According to DFT-r2SCAN, CsHgO₃Te in No. 166 has a density of 5.71 g/cm³, an energy above competing phases of 1 meV/atom and a cohesive energy of 3.17 eV/atom.

According to DFT-r2SCAN, Cu₅NbO₄ in No. 2 has a density of 6.16 g/cm³, an energy above competing phases of 47 meV/atom, a cohesive energy of 4.92 eV/atom and a states at Fermi level of 0.06 per eV per atom.